{"formula": "BN", "sg": "F-43m", "case": "Fe on B's site, neutral, 5 unpaired electrons", "xc": "PBEsol (partly with r2SCAN force constants) + T-matrix and Boltzmann transport", "remark": "the same calculation in r2SCAN missed its lab check; leaves out scattering by the defect's spin or reorientation", "critical defect concentration for a 10% drop in κ_L at 300 K [cm^-3]": 3.1e+18, "critical defect concentration for a 50% drop in κ_L at 300 K [cm^-3]": 6.1e+19}
{"formula": "carbon-doped GaAs (F-43m) with a dopant concentration of 6.9×10²⁰ atoms/cm³ (3.12% of the arsenic replaced)", "case": "periodic array of neutral dopants, at the undoped r2SCAN lattice, no spin-orbit coupling", "xc": "TASK on r2SCAN geometries", "remark": "the same calculation in HSE06 missed its lab check", "Burstein–Moss shift ΔE_BM (undoped host, rigid bands, same hole concentration) [eV]": 0.421, "hole optical mass from rigid-band filling of the pure host to the same carrier concentration [m_e]": 0.400, "unscreened plasma frequency ħω_p (rigid-band model of the undoped host, same hole density) [eV]": 1.54}
{"formula": "Al3Sc", "sg": "Pm-3m", "case": "iron diffusion via vacancies, on Al's site, paired with a vacancy of Al", "xc": "r2SCAN", "Q_B(Fe, TS) from Bader charge analysis [e]": -0.86, "magnetic moment of Fe at the transition state [μ_B]": 2.94, "relaxation volume at the saddle point [Å3]": 0.0, "nearest iron-aluminum distance at the transition state [Å]": 2.45, "nearest iron-scandium distance at the transition state [Å]": 2.78}
{"formula": "La7Ni16", "sg": "I-42m", "case": "r2SCAN structure", "xc": "r2SCAN with spin–orbit coupling", "a-axis ρ₀λ figure of merit in the constant-mean-free-path approximation [×10⁻¹⁶ Ω m²]": 34.1, "resistivity–mean free path product for transport along c, constant-λ approximation [×10⁻¹⁶ Ω m²]": 31.1, "ratio λ/⟨σ⟩ of mean free path to direction-averaged conductivity (constant λ) [×10⁻¹⁶ Ω m²]": 33.1}
{"formula": "Ge(100)-(2×1):H,OH (one of each per dimer, OH at the same end of every dimer in a row)", "case": "band of the rock of CH3 bonded to Si (mixed with the antisymmetric Si-C stretch of CH3 bonded to Si; the 3rd highest in wavenumber of 3 such; 3 modes per cell) at the reacting site after the step O-H* + SiMe3(NMe2) → O-SiMe3* + HNMe2, 1.3 nm² cell", "xc": "PBEsol", "remark": "not checked against measurements; the product may have lower forms", "IR intensity per cell with the field normal to the surface [km/mol]": 2.7}
{"formula": "gas-phase reaction Al(CH3CH(CH3)O)(CH3)2 + SiH(NH2)3 → AlH(CH3CH(CH3)O)(CH3) + Si(CH3)(NH2)3", "case": "second reactant: a molecular model of a hydride on nitride; surface modeled: silicon nitride", "xc": "ωB97X-D3(BJ)", "remark": "the pair has a much lower bound form, so the molecule may stay on the site instead", "298 K reaction entropy at 1 bar [J/(mol K)]": -16.2, "zero-point energy difference (products minus reactants) [kJ mol⁻¹]": -1.5}
{"formula": "the gas-phase dissociation ReBr2 → ReBr + Br", "xc": "CCSD(T)//ωB97X-D3(BJ)", "remark": "not checked against measurements; a ground state's spin is unsure", "bond dissociation energy at 0 K [eV]": 3.96}
{"formula": "amorphous InGaZnO4 of low density (4.75 g/cm³)", "case": "O atom (of those within 4 Å) whose 1s level changes most at interstitial H (charge -1)", "xc": "LAK on r2SCAN geometries", "remark": "such values missed their lab check; a learned potential made the glass; some sites aren't minima in HSE06; some sites include a lasting rearrangement of the glass; most sites probably have a lower form", "mean magnitude of the ¹⁷O quadrupolar coupling constant C_Q over the 3 sites coordinated by 2 In and 2 Ga [MHz]": 2.65, "size of the quadrupole coupling C_Q of ¹⁷O (mean over the 3 sites where it's bonded to 2 In, 1 Ga and 1 Zn) [MHz]": 2.95, "mean magnitude of the ¹⁷O quadrupolar coupling constant C_Q over the 4 sites coordinated by 2 In and 1 Zn [MHz]": 3.93, "size of the quadrupole coupling C_Q of ¹⁷O (mean over the 7 sites where it's bonded to 1 In, 1 Ga and 1 Zn) [MHz]": 4.16}
{"formula": "O2* → 2 O* on acac-precovered Ir(111) (1.9 acac/nm²)", "case": "1.61 nm² cell, acac: acetylacetonate", "xc": "harmonic transition-state theory on r2SCAN+rVV10//rev-vdW-DF2", "remark": "the same calculation in rev-vdW-DF2 missed its lab check on clean surfaces' barriers; an adsorbed state may be short-lived; the barrier may be too high, as the path starts above the reactants' lowest state", "decadic logarithm of the forward rate coefficient in s⁻¹ at 200 °C": 8.2, "decadic logarithm of the forward rate coefficient in s⁻¹ at 300 °C": 9.1, "decadic logarithm of the forward rate coefficient in s⁻¹ at 400 °C": 9.7}
{"formula": "gas-phase ion-pair formation e⁻ + TiF2(NMe2) → TiF(NMe2)⁺ + F⁻ + e⁻", "xc": "PBE0-D3(BJ)//ωB97X-D3(BJ)", "remark": "not checked against measurements", "0 K thermochemical limit for the reaction [eV]": 9.71}
{"formula": "TaCl2 + Cl⁺ + 2e⁻ channel in the electron ionization of gas-phase TaCl3", "xc": "ωB97M-V//ωB97X-D3(BJ)", "remark": "not checked against measurements; a ground state's spin is unsure; spin-contaminated", "0 K thermochemical limit for the reaction [eV]": 17.95}
{"formula": "amorphous oxide of In and Zn in the atomic ratio 1:3", "case": "O atom (bonded to 3 In and 1 Zn; 3.05 Å from the defect) at an O vacancy holding two H (charge +2; as one H on metal and a hydroxyl; the missing O was bonded to 1 In and 3 Zn; nearest metals Zn at 2.0 Å, Zn at 2.3 Å, Zn at 2.4 Å, In at 2.4 Å and Zn at 3.2 Å)", "xc": "HSE06 on r2SCAN geometries", "remark": "such values missed their lab check; a learned potential made the glass", "¹⁷O C_Q [MHz]": 3.07}
{"formula": "amorphous Al2O3 with one added Ba atom", "case": "Fermi level at mid-gap", "xc": "HSE06 on r2SCAN geometries", "remark": "not checked against measurements; a learned potential made the glass", "ground-state charge state [e]": 2}
{"formula": "amorphous SiO2 with 1.4 free OH per nm²", "case": "etch step (*O)3Si(OH) + HCl(g) → (*O)3SiCl + H2O(g) (HCl replacing OH), at the Si that starts bonded to O at 1.62, O at 1.64, O at 1.64 and O at 1.66 Å, whose 1.62 Å bond breaks, 1.45 nm² cell", "xc": "transition-state theory on HSE06-D3(BJ)//r2SCAN+rVV10 with a ωB97M-V cluster correction", "remark": "r2SCAN+rVV10 missed its lab check on barriers; one patch of a glass that a learned potential made; one site of one small amorphous model; other bonds change too; the surface is metastable, as it has a lower form", "log10 reaction rate (s⁻¹ per free site, from gas, 1 Torr, 25 °C)": -13.9, "log10 reaction rate (s⁻¹ per free site, from gas, 1 Torr, 250 °C)": -7.1, "log10 reaction rate (s⁻¹ per free site, from gas, 1 Torr, 600 °C)": -3.5, "log10 k (k in s⁻¹, reaction from the adsorbed state, 25 °C)": -9.8, "log10 k (k in s⁻¹, reaction from the adsorbed state, 250 °C)": -0.6, "log10 k (k in s⁻¹, reaction from the adsorbed state, 600 °C)": 4.3}
{"formula": "zircon-type HfSiO4", "case": "point defect Va_O, in its lowest form at each charge", "xc": "DD-r2SCAN", "remark": "not checked against measurements", "P_min (q = 0), lowest principal value of the elastic dipole tensor P_ij (P > 0 for expansion) [eV]": -8.8, "second-largest principal component of the elastic dipole tensor for charge state 0 (positive if the defect expands the lattice) [eV]": -3.9, "largest eigenvalue of the defect force-dipole tensor at charge 0 (positive when the defect expands the lattice) [eV]": -3.3}
{"formula": "adsorbate-free anatase TiO2(101)", "case": "ordered monolayer of the amine C6H7N (R-NH2 → RNH2*, R = phenyl), 3.45 molecules per nm², 2 per cell", "xc": "r2SCAN+rVV10 on rev-vdW-DF2 geometries", "remark": "this kind of calculation missed its lab check; such changes were mostly too negative", "coating-induced vacuum level shift without band bending [eV]": -1.78}
{"formula": "CoH/Co(0001)", "xc": "RPBE//rev-vdW-DF2", "remark": "the same calculation in rev-vdW-DF2 missed its lab check; some starts fell apart, so it may be short-lived", "E_form (ref. Co(s), H2(g)) [eV]": 0.85}
{"formula": "gaseous Rh(SiH3)(CO)3", "case": "name: tricarbonyl(silyl)rhodium", "xc": "binary-encounter-Bethe (BEB) theory on Hartree-Fock orbitals with an ωB97M-V threshold", "remark": "not checked against measurements; Hartree-Fock's electronic state may differ from DFT's", "total cross section for ionization by electron impact at 10 eV [Å²]": 0.276, "total cross section for ionization by electron impact at 12 eV [Å²]": 0.820, "total cross section for ionization by electron impact at 15 eV [Å²]": 2.45, "total cross section for ionization by electron impact at 20 eV [Å²]": 5.27, "total cross section for ionization by electron impact at 30 eV [Å²]": 10.5, "total cross section for ionization by electron impact at 50 eV [Å²]": 15.2}
{"formula": "m-HfO2", "case": "H_i-H_i associate, net spin 1 μB at charge +1 and 0 μB at charge 0, in a metastable form at charge +1", "xc": "HSE06", "remark": "one charge is never the lowest (negative U); one vibration describes it poorly; such values missed their lab check", "effective phonon energy ħΩ in charge state +1, along the +1/0 configuration coordinate [meV]": 91, "Huang–Rhys S of the final charge state 0 after a vertical transition at the geometry of charge state +1": 49, "effective phonon energy ħΩ in charge state 0, along the +1/0 configuration coordinate [meV]": 91}
{"formula": "atomic H adsorbed on Rh(111) precovered with 15.9 Si per nm²", "case": "1.57 nm² cell", "xc": "optB88-vdW//rev-vdW-DF2", "remark": "the same calculation in rev-vdW-DF2 missed its lab check on clean surfaces", "formation energy referenced to gas-phase H2 [eV]": -0.02}
{"formula": "gas-phase dissociative electron attachment e⁻ + SnMeCl → SnCl⁻ + CH3", "xc": "ωB97M-V//ωB97X-D3(BJ)", "remark": "not checked against measurements", "0 K thermochemical limit for the reaction [eV]": 1.07}
{"formula": "pseudomorphic Os/Au(110)", "xc": "PBEsol", "remark": "the same calculation in r2SCAN+rVV10 missed its lab check on wetting; includes a change of the substrate itself", "wetting energy per atom for monolayer 1 (relative to unstrained bulk metal, negative if wetting is favorable) [eV]": 3.16, "per-atom energy of added monolayer 2 with the unstrained bulk metal as zero [eV]": -0.09, "Δγ = (E_ML/sub − E_sub − N E_bulk)/A [J/m^2]": 4.30, "adsorption energy per atom of the first monolayer, free-atom reference (positive = exothermic) [eV]": 6.30, "energy per atom for the first ML to go subsurface, under the outermost substrate layer [eV]": -0.77}
{"formula": "substitutional Sn on the Se site in a freestanding puckered SnSe monolayer", "xc": "dielectric-dependent range-separated hybrid r2SCAN", "remark": "such values missed their lab check", "(0/-1) level relative to the valence band maximum [eV]": 1.21, "(0/-1) level's depth below the conduction band minimum [eV]": 0.98, "Fermi-level position of the 0/-1 charge-state transition, with the vacuum level as zero [eV]": -3.88, "(-1/-2) level relative to the valence band maximum [eV]": 1.66, "(-1/-2) level's depth below the conduction band minimum [eV]": 0.53, "Fermi-level position of the -1/-2 charge-state transition, with the vacuum level as zero [eV]": -3.42}
{"formula": "transition state of the gas-phase protolysis Pt(acac)2 + HCOOH → Pt(HCOO)(acac) + Hacac", "case": "singlet path; Hacac: acetylacetone (enol), acac: acetylacetonate", "xc": "ωB97X-D3(BJ)", "unsigned imaginary frequency ν_i [cm^-1]": 251, "total Hirshfeld charge of the reactant 1 fragment [e]": -0.13}
{"formula": "Si", "case": "S_Si-Ni_i associate, net spin 1 μB at charge +1 and 0 μB at charge 0, in a metastable form at charge +1", "xc": "HSE06 + one-dimensional multiphonon theory", "remark": "it has rearranged away from the named sites; from an extrapolated curve; depends on where the coupling is taken; such values missed their lab check badly, and real capture can be far faster", "σ_p (direct multiphonon, 300 K, q = 0) [cm²]": 5.5e-18, "σ_p (direct multiphonon, 150 K, q = 0) [cm²]": 4.7e-19, "σ_p (direct multiphonon, 450 K, q = 0) [cm²]": 2e-17, "direct multiphonon hole capture coefficient at 300 K for the defect in charge state 0 [cm³/s]": 8.5e-11, "thermal activation energy of σ_p near 300 K, hole capture by the defect in charge state 0 [eV]": 0.09}
{"formula": "O loss from ZrO(OH)⁺ to give Zr(OH)⁺ in the gas phase", "xc": "ωB97M-V//ωB97X-D3(BJ)", "remark": "not checked against measurements", "D(0 K) [eV]": 7.12}
{"formula": "TiO2:Mg,W (α-PbO2 type, 1 Mg_Ti + 1 W_Ti per 8 f.u.)", "case": "lowest arrangement found, stress-free, space group C2", "xc": "r2SCAN+rVV10", "remark": "not checked against measurements; the α-PbO2-type cell's phonons weren't tested", "average bond length at the Mg sites [Å]": 2.058, "ECN of Mg": 5.8, "average bond length at the Ti sites [Å]": 1.937, "ECN of Ti": 5.4, "average bond length at the W sites [Å]": 1.901, "ECN of W": 5.7}
{"formula": "the reaction NH* + O* → OH* + N* on Si-terminated PtSi(011) (axes b < a < c)", "xc": "rev-vdW-DF2", "remark": "this method missed its lab check; the surface itself rearranges; the barrier may be too low, as DFT didn't follow the whole path", "E_act vs. separately adsorbed reactants [eV]": 1.14}
{"formula": "dissociation of adsorbed TaF2 into TaF* and F* on Si-terminated TaSi2(10-12)", "xc": "harmonic transition-state theory on RPBE//rev-vdW-DF2", "decadic logarithm of the forward rate coefficient in s⁻¹ at 200 °C": 10.2, "decadic logarithm of the forward rate coefficient in s⁻¹ at 300 °C": 10.5, "decadic logarithm of the forward rate coefficient in s⁻¹ at 400 °C": 10.8, "log10 of the site-normalized backward rate constant in s⁻¹ at unit coverages, 300 °C": 9.1}
{"formula": "the gas-phase dissociative electron attachment e⁻ + SFBr → SBr⁻ + F", "xc": "B2GP-PLYP-D3(BJ)//ωB97X-D3(BJ)", "remark": "not checked against measurements", "0 K thermochemical limit for the reaction [eV]": 0.88}
{"formula": "Σ5 (310)[001] symmetric tilt GB in CsCl-type RuAl with Mn on Al sites", "case": "1.18 solute atoms per nm²", "xc": "r2SCAN + Landauer transport", "remark": "this method missed its lab check on pure metals' clean boundaries; what a magnetic solute adds depends strongly on the functional; may not be converged", "RA_↑ [fΩ m²]": 4.94, "spin-down resistance-area product [fΩ m²]": 4.82}
{"formula": "amorphous multicomponent oxide with In, Ga and Zn cations in a mole ratio of 1:1:4", "case": "O atom (bonded to 4 Zn; 3.23 Å from the defect) at interstitial H (charge -1; as H on metal; nearest metals Zn at 1.7 Å, In at 2.0 Å, Zn at 2.4 Å, Zn at 3.1 Å and Ga at 3.3 Å)", "xc": "r2SCAN", "remark": "such values missed their lab check; a learned potential made the glass; usually not the lowest form at this charge", "¹⁷O C_Q [MHz]": 1.99, "quadrupolar asymmetry": 0.62}